SrHfPt (P4/nmm) | WC | mean atomic volume: 26.3 Å³ per atom